First-principles data

Q: What does r2SCAN meta-GGA give for Ta2WOs (Fm-3m, no. 225)?
A: The phonon-limited resistivity at 300 K is 8.7 μΩ cm.

Q: What does r²SCAN+rVV10 give for Sn3Ir2Te3 (R-3, no. 148) (no spin)?
A: The volume is 25.8 Å³ per atom.

Task: estimate the HSE06 hybrid DFT result for Cs2PtC2 (P-3m1, no. 164).
Answer: theoretical least direct gap 2.00 eV

Q: What does DFT (PBE) give for BeAsH (R3m, no. 160)?
A: The formation energy is 0.11 eV per atom.

Task: estimate the r²SCAN+rVV10 result for Si(OH)F3 (Pc, no. 7).
Answer: density 3.27 g/cm³, energy above competing phases 34 meV/atom and cohesive energy 4.87 eV/atom

Q: What does Boltzmann equation in PET-MAD (on a structure that the potential relaxed and DFT didn't) give for SrZn2P2 (P-3m1) (temperature: 300, grain: 50)?
A: The free path beyond which half of the heat is carried at 300 K by the Boltzmann equation in a learned potential is 50.3 nm and the mean lattice thermal conductivity in grains of 50 nm at 300 K by the Boltzmann equation in a learned potential is 4.6 W/(m K).

Task: estimate the r2SCAN meta-GGA result for the (110) surface of WNiB2 (P21/m) (no spin).
Answer: surface energy 2.63 J/m²

Task: estimate the r2SCAN meta-GGA result for NaPbLaSe3 (Cmcm).
Answer: electron effective mass 0.23 electron masses

Task: estimate the r²SCAN+rVV10 result for SrGa2I4 (I4/mmm).
Answer: volume 39.4 Å³ per atom

In experiments on HgTe (F-43m), the band gap is 0.0 eV (300 K).
Q: What does HSE06 hybrid DFT give for cinnabar HgTe (P3121)?
A: The theoretical least direct gap is 1.19 eV.

Task: estimate the anisotropic Eliashberg theory in PBEsol result for PbNbS2 (P63/mmc).
Answer: superconducting temperature by anisotropic Eliashberg theory 0.0 K

Task: estimate the r2SCAN meta-GGA result for Zn4TeS3 (I-42m).
Answer: static dielectric constant 9.3